F₁₃KSb₄ (I4/m) by r²SCAN+rVV10 -> mean K Bader volume 17.2 Å³, mean Sb Bader volume 17.8 Å³, mean F Bader volume 14.2 Å³
BiC₂Hf₄Zn (P-6m2) by r2SCAN meta-GGA -> mean Hf Bader volume 14.1 Å³, mean Zn Bader volume 23.8 Å³, mean C Bader volume 14.4 Å³, mean Bi Bader volume 28.5 Å³
Ag₂Cl₆Pb (C2/c) by r²SCAN+rVV10 -> mean Ag Bader volume 17.1 Å³, mean Pb Bader volume 25.1 Å³, mean Cl Bader volume 28.1 Å³
In₄Rh₅Ti (P4/mmm) by r2SCAN meta-GGA -> mean Ti Bader volume 9.1 Å³, mean Rh Bader volume 18.3 Å³, mean In Bader volume 15.2 Å³
LaPTe (Pnma) by r²SCAN+rVV10 -> mean La Bader volume 22.1 Å³, mean P Bader volume 24.9 Å³, mean Te Bader volume 37.1 Å³
Ag₂AuF₆ (P2₁/c) by r2SCAN meta-GGA -> mean Ag Bader volume 17.6 Å³, mean Au Bader volume 18.9 Å³, mean F Bader volume 13.5 Å³
InSb₂Te₄ (Cmcm) by r²SCAN+rVV10 -> mean In Bader volume 24.5 Å³, mean Sb Bader volume 25.2 Å³, mean Te Bader volume 37.2 Å³
Np₃Si₂ (P4/mbm) by r2SCAN meta-GGA -> mean Np Bader volume 24.6 Å³, mean Si Bader volume 23.1 Å³
Br₈Ce₂Sn (C2/m) by r²SCAN+rVV10 -> mean Ce Bader volume 20.6 Å³, mean Sn Bader volume 23.4 Å³, mean Br Bader volume 35.6 Å³
InTa4Se4S4 (F-43m) by r2SCAN meta-GGA -> mean In Bader volume 20.0 Å³, mean Ta Bader volume 13.8 Å³, mean Se Bader volume 26.9 Å³, mean S Bader volume 26.1 Å³
AuLa₂Ni₄P₃ (P-4m2) by r2SCAN meta-GGA -> mean La Bader volume 19.4 Å³, mean Ni Bader volume 12.4 Å³, mean Au Bader volume 19.4 Å³, mean P Bader volume 17.8 Å³
La4In5Ge2 (P2/m) by r2SCAN meta-GGA -> mean La Bader volume 25.5 Å³, mean In Bader volume 31.9 Å³, mean Ge Bader volume 26.4 Å³
GeMn₄Ni₄Si₃ (Pm) by r2SCAN meta-GGA -> mean Mn Bader volume 11.0 Å³, mean Ni Bader volume 12.3 Å³, mean Ge Bader volume 15.0 Å³, mean Si Bader volume 13.0 Å³
Cs₅HI₄ (I4) by r²SCAN+rVV10 -> mean Cs Bader volume 42.9 Å³, mean H Bader volume 27.3 Å³, mean I Bader volume 63.0 Å³
As₆Hf₂ScSr₃ (C2/m) by r²SCAN+rVV10 -> mean Sr Bader volume 18.9 Å³, mean Sc Bader volume 11.5 Å³, mean Hf Bader volume 14.6 Å³, mean As Bader volume 32.9 Å³
Ag₁₅Ca₂Sr₂ (R-3m) by r2SCAN meta-GGA -> mean Sr Bader volume 20.5 Å³, mean Ca Bader volume 14.1 Å³, mean Ag Bader volume 22.1 Å³
Mn2AlO4 (Pnma) by r²SCAN+U -> mean Mn Bader volume 9.1 Å³, mean Al Bader volume 3.6 Å³, mean O Bader volume 14.1 Å³
AgLaO₁₂P₄ (P2₁/c) by r2SCAN meta-GGA -> mean Ag Bader volume 20.0 Å³, mean La Bader volume 18.1 Å³, mean P Bader volume 2.8 Å³, mean O Bader volume 15.7 Å³
Mg₃Pd₅ (Pbam) by r2SCAN meta-GGA -> mean Mg Bader volume 5.4 Å³, mean Pd Bader volume 21.3 Å³
CrF₆Pa (I4/mmm) by r²SCAN+U -> mean Cr Bader volume 10.2 Å³, mean Pa Bader volume 18.5 Å³, mean F Bader volume 17.3 Å³
BaCd₄Sr₂ (Immm) by r2SCAN meta-GGA -> mean Ba Bader volume 30.7 Å³, mean Sr Bader volume 25.1 Å³, mean Cd Bader volume 40.4 Å³
AlGaTa₄ (P4/mcc) by r2SCAN meta-GGA -> mean Ta Bader volume 17.8 Å³, mean Ga Bader volume 16.3 Å³, mean Al Bader volume 13.2 Å³
C₁₆H₁₂BrN (C2) by r²SCAN+rVV10 -> mean C Bader volume 10.7 Å³, mean H Bader volume 6.5 Å³, mean N Bader volume 21.9 Å³, mean Br Bader volume 34.3 Å³
As₂Pd₇Sb₂Sn (I4/mmm) by r2SCAN meta-GGA -> mean Pd Bader volume 17.9 Å³, mean Sn Bader volume 15.6 Å³, mean Sb Bader volume 24.8 Å³, mean As Bader volume 20.8 Å³